Computed values

Within r2SCAN, an O atom (bonded to 2 In and 1 Ga; 3.09 Å from the defect) at interstitial H (charge -1; as a hydroxyl; nearest metals Zn at 2.4 Å, In at 2.5 Å, Zn at 2.7 Å, In at 2.9 Å and In at 3.0 Å) in amorphous oxide with a metal composition of In:Ga:Zn = 2:1:2 (remark: such values missed their lab check; a learned potential made the glass; it may ionize in a larger cell; metals trap two of the electrons, and in HSE06 such forms are almost never as stable as charge +1) is found to have a nuclear quadrupole coupling constant C_Q of ¹⁷O of 6.29 MHz and a quadrupolar asymmetry parameter ηQ of 0.34. bond scission Si2Cl6* → SiCl2SiCl3* + Cl* on Ni/Si-terminated NiSi(111) bearing 1.9 coadsorbed dimethylaminopropoxide (dmap) per nm² (1.54 nm² cell, dmap: 1-dimethylamino-2-propoxide) was studied in rev-vdW-DF2 (remark: the layer has a lower arrangement that the search missed; the saddle is mainly another motion than the bond's breaking), where its stretched Si-Cl bond length in the TS geometry (bond breaking) equals 2.10 Å, its imaginary frequency of the transition state (magnitude, rigid slab) equals 72 cm⁻¹, its net QTAIM charge on the adsorbate in the transition state equals -0.40 e and its ΔZPE‡ (forward) equals -0.02 eV. a free-standing (011) film of 5 cation layers cut from polar orthorhombic (Pmn21) HfO2 (indexed on a 3.4 × 5.1 × 3.8 Å cell, with 1 HF taken up on each face per 43 Å² cell, faces named by its polarization as cut) was studied in r2SCAN+rVV10 (remark: not checked against measurements), where its bulk energy difference ΔE, parent phase minus monoclinic (P21/c) phase equals 109.9 meV per cation. the short-circuited Pt/BaTiO3/Pt heterostructure (tetragonal P4mm film, all layers (001)-oriented) (17 cation planes thick, ending in TiO2, fcc Pt strained to fit the film, abrupt single-domain model, with Nb in place of all the outermost cations at its top interface, polarized toward the top interface, reached by spontaneous reversal from the opposite polarity, planes counted from the interface that the polarization points away from) was studied in r2SCAN+rVV10 (remark: not checked against measurements), where its avg. cation Bader charge, cation plane no. 13 equals 2.28 e, its avg. cation Bader charge, cation plane no. 14 equals 1.56 e, its avg. cation Bader charge, cation plane no. 15 equals 2.28 e, its avg. cation Bader charge, cation plane no. 16 equals 1.58 e and its avg. cation Bader charge, cation plane no. 17 equals 2.57 e. The complex formed by a vanadium atom occupying a Si lattice site and a Be atom occupying a Si lattice site in 4H-SiC (4H polytype, charge -2, spin 1/2, on the hexagonal site of Si and the quasi-cubic site of Si, about Cs symmetry, nucleus: Be with 4 C at 1.88 to 1.96 Å, part of the defect, 2.9 Å from the atom with the most spin) was studied in r2SCAN on HSE06 geometries, where its isotropic part of the beryllium-9 hyperfine coupling tensor equals 0.54 MHz, its ⁹Be dipolar HFC constant A_dip (A∥ = A_iso + 2A_dip) equals -0.41 MHz, its ⁹Be quadrupole coupling constant equals 0.47 MHz and its Voronoi spin population of the atom equals -0.006 electrons. Within r2SCAN+rVV10 with HSE06 band edges, an In atom occupying an Al lattice site (In_Al) in tetragonal GaAlSb2 in P-4m2 (ordered compound, μi set to the pure elements) (remark: not checked against measurements) is found to have a defect formation energy at mid-gap of 0.16 eV and a most stable charge state with the Fermi level at midgap of 0.00 e. A Hf atom (bonded to 6 O at 2.07 to 2.21 Å; 2.1 Å from the defect's centre; 5.3 Å into the amorphous HfO2 from the interface) at an O vacancy (charge 0; 5.1 Å into the amorphous HfO2 from the interface) in a stack of amorphous HfO2 on single-layer MoS2 was studied in HSE06 ΔSCF on HSE06+D3(BJ) geometries (remark: atoms' shifts narrowly missed their lab check; one small model of the interface; the frozen core made Hf's shifts 21% too large in test molecules), where its Hf 4f chemical shift from the average binding energy in the bulk-like region of the amorphous HfO2 in the absence of the defect equals -0.83 eV. The Sc–S complex (Sc_Al–S_N) in AlN (charge 0, spin 1/2, about Cs symmetry, nucleus: Sc with 4 N at 2.05 to 2.46 Å and 1 S at 2.39 Å, part of the defect and with the most spin) was studied in PBEsol on HSE06 geometries (remark: transition-metal guests' couplings missed their lab check; the orbital term is left out, and may be large), where its Fermi contact hyperfine coupling of ⁴⁵Sc equals -40.9 MHz and its anisotropic hyperfine constant b of ⁴⁵Sc (A∥ = a + 2b) equals -20.4 MHz. V_O near the interfaces of an Al2O3/SiO2 bilayer on Si(001) (2.6 Å into the amorphous SiO2 from interface 4, the lower (001) face of Si against SiO2, at a site bonded to 2 Si, Fermi level at the VBM of Si, against O2 molecules) was studied in HSE06 (remark: one site in one model; the defect moves or rebonds away from this site; not checked against measurements), where its defect formation energy in charge state +2 equals 5.65 eV and its defect formation energy in charge state +1 equals 6.07 eV. Within ωB97M-V//ωB97X-D3(BJ), gas-phase ligand exchange between Ti(CH3)Cl3 and SiH(CH3)3 to form TiHCl3 and Si(CH3)4 (remark: not checked against measurements) is found to have a reaction enthalpy ΔHr (298 K) of 10.7 kJ/mol, a Gibbs free energy change for the reaction at 100 °C and 1 bar of 15.9 kJ/mol, a Gibbs free energy change for the reaction at 200 °C and 1 bar of 17.3 kJ/mol, a Gibbs free energy change for the reaction at 300 °C and 1 bar of 18.7 kJ/mol and a Gibbs free energy change for the reaction at 400 °C and 1 bar of 20.1 kJ/mol. Within RPBE on rescaled rev-vdW-DF2 geometries, Ta in place of one Ti atom 0.2 Å below the TiN(100) surface (remark: the same calculation in rev-vdW-DF2 missed its lab check on pure metals; reference state: run without spin, though it may be magnetic) is found to have an E_segr from a like site at 4.2 Å depth to this site (negative if exothermic) of -0.26 eV. Within HSE06, an O vacancy with added H and OH near the interface of nitrided SiO2 on the polar faces of 4H-SiC (0.9 Å into the amorphous SiO2 from interface 1, the Si face, (0001), of 4H-SiC against nitrided SiO2) (remark: one site in one model; its rebonding leaves an atom further out short of a bond; the defect moves or rebonds away from this site) is found to have a net spin magnetic moment in charge state +1 of 1 μB and a maximum on-site spin moment from Hirshfeld partitioning, on Si, charge state +1 of 0.56 μB. The etch step (*O)3SiF + HCl(g) + H2O(g) → (*O)2SiClF + *OH + H2O(g) (HCl breaking the Si-O back bond, with H2O as the proton's relay) on α-cristobalite SiO2(101) surface with 4.9 single silanols/nm² (cell area 1.63 nm²) was studied in transition-state theory on RPBE//r2SCAN+rVV10 (remark: r2SCAN+rVV10 missed its lab check on barriers; a higher saddle may lie on the way; a proton is already shared or passed in the adsorbed state; this method's largest rise lies between other states), where its log10 of the rate constant in s⁻¹ for passage from the adsorbed state through the TS at 25 °C equals -18.5 and its log10 of the rate constant in s⁻¹ for passage from the adsorbed state through the TS at 250 °C equals -4.6. the aqueous-phase conversion of [Y(C6H4O2)(H2O)6]⁺ to [Y(C6H4O2)(OH)(H2O)5] with release of H⁺ (ligand, in any protonation state: catecholate) was studied in ωB97M-V/SMD//B3LYP-D4 with 12 explicit outer waters (remark: this method missed its lab check; the method's mean absolute error on like measurements is 1.6 log units), where its dissociation constant (pKa, 25 °C) equals 11.0 and its standard reaction free energy ΔG° at 25 °C equals 62.9 kJ/mol. Within RPBE//rev-vdW-DF2, H loss from adsorbed cyclopentadienyl to give cyclo[CCHCHCHCH]* and H* on Pt(111) is found to have an activation barrier relative to the adsorbed reactant of 1.46 eV. A F atom occupying a Te lattice site (F_Te) in cubic Mg3CdTe4 in P-43m (ordered alloy) was studied in HSE06 (remark: this method missed its lab check), where its most positive thermodynamically stable charge state equals 1 e and its lowest stable charge state equals -1 e.